When MgSnO2 [I4mm] is calculated with SevenNet-l3i5+D3(BJ) (machine-learned potential), the elastic constant C44 is 8.05 GPa and the Poisson's ratio (Hill average) is 0.348. We ran PBEsol on tetragonal Hg₂SeS [No. 115] and found that its elastic constant C44 is 20.37 GPa, its Poisson's ratio (Hill average) is 0.383, its longitudinal speed of sound in a polycrystal is 3.087 km/s, its transverse speed of sound in a polycrystal is 1.345 km/s and its elastic Debye temperature is 150.4 K.